Formula; Space group; System; Method; Result
orthorhombic SrMgAg; #62; -; DFT-PBEsol; V/N 26.8 Å^3/atom
tetragonal beryllium diphosphide (BeP2); #92; (001) surface plane, 12.7 Å thick film; DFT-HSE06; calculated direct band gap 2.357 eV